Mn<sub>2</sub>AlSi in I4mm by DFT (r2SCAN) (remark: without LO-TO splitting) -> highest optical phonon frequency at Γ 488 cm-1
V<sub>2</sub>S<sub>5</sub> in C2/c by PET-OMat-S (machine-learned potential) -> V/N 18.1 Å3/atom
Li9BiSb2 in Immm by DFT (r2SCAN) (remark: doubtful) -> electron effective mass 0.35 m₀
ordered Cs<sub>0.5</sub>Rb<sub>2.5</sub>AuBr<sub>2</sub> in C2/m, -1.5% biaxial strain in the (001) plane by GW (G0W0@r2SCAN) -> calculated direct gap E<sub>g</sub>,dir 5.515 eV
Zr<sub>3</sub>STe<sub>5</sub> in P3m1 by HISS -> calculated band gap 0.00 eV
Ti<sub>5</sub>Ir in Cmmm by hybrid DFT (HSE06) -> density of states within about 0.2 eV of the Fermi energy 0.934 states/eV per atom
Cu4SnGeS6 in Cm by N12 -> V/N 18.8 Å3/atom
ZrSn<sub>2</sub>Se<sub>6</sub> in R-3 by rVV10 -> frequency of the lowest Γ-point optical mode (negative values denote imaginary frequencies) -26.33 cm-1
K<sub>2</sub>CaTa<sub>2</sub>O<sub>7</sub> in I4/mmm by DFT (PBEsol) -> formation enthalpy -2.78 eV/atom
SrTiF<sub>6</sub> in Fm-3m by M08-HX -> calculated direct gap E<sub>g</sub>,dir 11.23 eV
Pt<sub>2</sub>CdAl in P4/mmm, on the lattice of Pt2CdZn by DFT (r2SCAN) -> avg. NN distance r<sub>NN</sub> 2.671 Å, mean Al-site bond distance (CN = 12) 2.699 Å
Mg<sub>3</sub>Ti<sub>2</sub>Ru in P4/mmm, on the lattice of Mg3Sc2Ru by DFT-LDA -> calculated band gap 0.00 eV